Compound & Space group & Method & Mean Bader basin volume (Cs) [Å³] & Mean Bader basin volume (Rb) [Å³] & Mean Bader basin volume (Cd) [Å³] & Mean Bader basin volume (Br) [Å³] \\
\hline
Br$_4$CdCsRb & P2$_1$/m, no. 11 & r²SCAN+rVV10 & 40.6 & 29.2 & 20.4 & 43.0 \\